DFT results

* cadmium(II) telluride (F4̄3m), glide on (111) with slip vector 1/6[112̄], glide set, free-hole concentration of 10×10²⁰ cm⁻³: DFT-r2SCAN magnitude of the slip vector 2.677 angstrom
* cyclo-CCHCH₂CH(O)CHCH_ads at the Ru(101̄5) surface: rev-vdW-DF2 (remark: this method missed its lab check) formation energy w.r.t. H₂O(g) + CH₄(g) + H₂(g) 4.96 eV
* dissociative electron ionisation of an isolated BeF molecule into Be⁺, neutral F and 2 outgoing electrons: r2SCAN-D4//ωB97X-D3(BJ) (remark: not checked against measurements) thermochemical threshold at 0 K 14.90 eV
* abstraction ScBr₃(g) + H(g) → ScBr₂(g) + HBr(g): ωB97M-V//ωB97X-D3(BJ) (remark: this method missed its lab check on activation energies; the saddle lies below the separated products) 298 K activation enthalpy for the doublet channel measured from the separated-reactant asymptote -1.7 kJ mol⁻¹
* reduced-density amorphous InGaZnO₄ (ρ = 5.24 g cm⁻³), H atom (of a hydroxyl; nearest O at 0.975 and 1.92 Å; its O has Zn at 2.01 Å (which has 4 O), Zn at 2.06 Å (5 O), In at 2.45 Å (6 O)) at interstitial H (charge -1; as a hydroxyl; nearest metals Ga at 2.4 Å, Zn at 2.5 Å, Zn at 2.5 Å, In at 2.6 Å and In at 3.1 Å): LAK on r2SCAN geometries (remark: such values missed their lab check, which had only other elements; a learned potential made the glass; metals trap two of the electrons, and in HSE06 such forms are almost never as stable as charge +1; includes a lasting rearrangement of the glass) quadrupolar coupling C_Q(²H) 0.257 MHz, quadrupolar asymmetry parameter ηQ 0.04
* rutile cell of 16 TiO₂ formula units in which 1 Ba and 2 Ta occupy Ti sites, most stable configuration found, fully relaxed cell, P1 symmetry, parent rutile axes a ≤ b, monodomain response at 0 K and fixed strain: r2SCAN+rVV10 with PBEsol's Born charges and ε∞ (remark: this method missed its lab check; the rutile cell is partly reconstructed; the rutile cell can't hold a distortion that may lower it; the cell is polar, so this may be a frozen ferroelectric's response; undoped rutile TiO2 comes out much too soft) mean static dielectric constant ε0 129, static κ along the a axis 99.8, static relative permittivity along the b axis 115, static permittivity parallel to the c axis 172
* neutral Sc atom interacting with a neutral Rb atom in vacuum, pair energy minus the sum of the isolated-atom energies, lowest state found: scalar-relativistic PBE0 (remark: not checked against measurements) potential energy of interaction with the atoms 0.25 Å apart 8353.1 eV, potential energy of interaction with the atoms 0.3 Å apart 5478.1 eV, potential energy of interaction with the atoms 0.35 Å apart 3813.7 eV, potential energy of interaction with the atoms 0.4 Å apart 2655.5 eV, potential energy of interaction with the atoms 0.45 Å apart 1873.2 eV, potential energy of interaction with the atoms 0.5 Å apart 1364.9 eV
* monoclinic (P21/c) ZrO2 with Gd on 12.5% of the cation sites, Ce on 6.25% of the cation sites and compensating vacancies on 3.12% of the O sites, stress-free, one quasi-random Zr26Gd4Ce2O62 cell: r2SCAN+rVV10 Z*(Gd), mean 4.04 e, Z*(Zr), mean 5.26 e, Z*(Ce), mean 5.36 e, Z*(O), mean -2.64 e
* TiN(111)/orthorhombic Hf₀.₅Zr₀.₅O₂/TiN(111) stack with 5.6 additional O atoms per nm², O atom (bonded to 2 Zr at 2.08 to 2.28 Å and 2 Hf at 2.16 to 2.21 Å; 2.4 Å from the defect's centre; 4.1 Å into the orthorhombic Hf0.5Zr0.5O2 from the electrode's outer plane that the polarization points away from) at an O vacancy (3.8 Å into the orthorhombic Hf0.5Zr0.5O2 from the electrode's outer plane that the polarization points away from) in a stack: PBEsol ΔSCF on r2SCAN geometries (remark: atoms' shifts narrowly missed their lab check; one small model of the interface; the oxide has a head-to-head domain wall) O 1s chemical shift relative to the same atom in the absence of the defect 0.08 eV, initial-state O 1s binding energy shift relative to the same atom in the defect-free structure 0.18 eV, final-state contribution to the O 1s core-level shift relative to the same atom without the defect -0.10 eV
* reaction 3/2 RhSi(s) + SiH2Cl2(g) → 1/2 Rh3Si4(s) + 1/2 SiCl4(g) + H2(g): optB88-vdW//rev-vdW-DF2 (remark: not checked against measurements) reaction energy without zero-point or thermal corrections -0.06 eV, ΔG_rxn (200 °C, each gas at 1 bar) -0.24 eV, ΔG_rxn (300 °C, each gas at 1 bar) -0.27 eV, ΔG_rxn (400 °C, each gas at 1 bar) -0.30 eV
* gaseous SiCl2(NiPr2), name: dichloro(diisopropylamido)silicon: ωB97X-D3(BJ) smallest silicon–chlorine internuclear separation (central atom to ligand) 2.063 angstrom, maximum Si–Cl distance (central atom to ligand) 2.077 angstrom, Si–N distance 1.705 angstrom, Cl–Si–Cl angle 106 °, smallest Cl–Si–N bond angle 109 °, widest angle at silicon between Si–Cl and Si–N bonds 112 °
* the reaction CH2C(CH)C(CH2)CH2* → CH2C(CH2)C(CH)CH* + H* on Ru/Si-terminated CsCl-type RuSi(110): RPBE//rev-vdW-DF2 forward activation barrier from the adsorbed reactant 0.75 eV
* reaction SiH3CH3* → CH3* + SiH3* on Si-terminated IrSi(011) (axes b < a < c) precovered with 3.2 (Cp) per nm², slab area 1.57 × 10⁻¹⁴ cm² per cell: harmonic transition-state theory on rev-vdW-DF2 (remark: this method missed its lab check on clean surfaces' barriers; only an estimate, as no saddle converged) log10 of the forward rate constant in s⁻¹ at 200 °C -8.0, log10 of the forward rate constant in s⁻¹ at 300 °C -4.7, log10 of the forward rate constant in s⁻¹ at 400 °C -2.3, 300 °C reverse rate constant per site at unit coverages, log10(k/s⁻¹) -14.2, log10(reaction probability per collision from the gas) at 300 °C, site blocking by the layer ignored -17.3
* bare Cu(111), O atom (bonded to Mo) of intact adsorbed MoOCl4, coverage 1.14 per nm²: r2SCAN+rVV10 (remark: at best metastable, as a reacted form is lower) interatomic distance between bonded O and Mo atoms 1.65 angstrom, height h above the top non-H atom of the adsorbate-free slab 4.5 angstrom
* clean α-Al₂O₃(0001) surface, C atom (bonded to 3 H and C; one of 2 alike) of intact adsorbed AlMe2(OiPr), coverage = 0.73/nm2: r2SCAN on r2SCAN+rVV10 geometries (remark: at best metastable, as a reacted form is lower) ground-state q_Bader(C) -0.02 e, C Bader charge (core-hole state, incl. hole charge) -1.11 e, increase in the adsorbate's Bader electron population with the core hole (an overestimate of the charge transfer) 0.09, initial-state C 1s CLS range over like atoms (max − min) 0.23 eV
* acetone adsorbed on Si(100)-(2×1), with one OH and one H on each dimer, and every OH on the same side of the row, coverage 0.85 per nm², intact: r2SCAN+rVV10 (remark: at best metastable, as a reacted form is lower in r2SCAN+rVV10) Q_Bader(adsorbate), net 0.05 e, vacuum level shift ΔE_vac due to adsorption -0.73 eV
* an interstitial O2 molecule in amorphous In-Ga-Zn oxide (In:Ga:Zn = 2:3:1), mean over sites beside voids: HISS (remark: a learned potential made the glass; not checked against measurements, and a related check on crystals missed) (0/2−) defect level below the bottom of the conduction band 1.12 eV, (0/−) defect level below the bottom of the conduction band 1.12 eV, (−/2−) defect level below the bottom of the conduction band 1.11 eV
* zincblende gallium monoarsenide, Ga vacancy defect (Vac(Ga)), charge 0, spin 3/2, about C3v symmetry, nucleus: Ga with 4 As at 2.45 to 2.47 Å, 4.63 Å from the atom with the most spin, mean of 6 alike: DFT-HSE06 (remark: the isotropic part lacks core polarization) gallium-69 hyperfine parameter along the principal axis of weakest coupling -5.05 MHz, middle principal value of A(⁶⁹Ga) by magnitude -12.5 MHz, ⁶⁹Ga principal hyperfine coupling constant (largest in magnitude) -13.5 MHz
* Al_i in amorphous HfSiO₄, charge: +1, configurational average over supercells: r2SCAN+rVV10 on r2SCAN geometries (remark: not checked against measurements; a learned potential made the glass) Em (10 Å, from lowest-energy site) 2.58 eV
* gaseous FeOF2, name: difluorooxoiron: ωB97M-V//ωB97X-D3(BJ) (remark: not checked against measurements; the double hybrid and the other functionals disagree) AEA 3.83 eV
* a-InGaO (In:Ga = 1:2), O atom (bonded to 3 Ga at 1.88 to 1.92 Å), sample 2, generated by quenching, no defect introduced: LAK on r2SCAN geometries (remark: such values missed their lab check; a learned potential made the glass) C_Q (e²qQ/h) of ¹⁷O 5.81 MHz
* elementary step CH₃CH(CH₃)O* + * → CH₃C(CH₃)O* + H* on Al₃Ti(110) with Al termination: rev-vdW-DF2 (remark: this method missed its lab check) forward activation barrier from the adsorbed reactant 1.61 eV
* CO2 adsorbed on Hf/N-terminated HfN(100): r2SCAN+rVV10//rev-vdW-DF2 (remark: the same calculation in rev-vdW-DF2 missed its lab check on binding energies; the program warned about an electronic state) harmonic free energy of adsorption at 10 Pa and 200 °C -0.99 eV, harmonic free energy of adsorption at 10 Pa and 300 °C -0.75 eV, harmonic free energy of adsorption at 10 Pa and 400 °C -0.51 eV
* CH3COOH on the clean Ta(110) surface, intact molecule, surface coverage 0.81 nm^-2: r2SCAN+rVV10 (remark: at best metastable, as a reacted form is lower in r2SCAN+rVV10) adsorption-induced deformation energy of the surface 0.22 eV, adsorbate distortion energy 3.83 eV, interaction energy between the deformed adsorbate and the deformed surface -6.82 eV, nonlocal dispersion contribution to the adsorption energy -0.42 eV